{"formula": "ZnTi3C", "sg": "R-3m, rhombohedral", "xc": "SG4", "DOS within ~0.4 eV of E_F [states/eV per atom]": 0.610}
{"formula": "MnFe2Ge3", "sg": "Cmmm", "xc": "PBEsol+DMFT", "largest long-lived d-shell local moment in the paramagnetic state [Bohr magnetons]": 2.262, "max. instantaneous d moment [Bohr magnetons]": 2.762}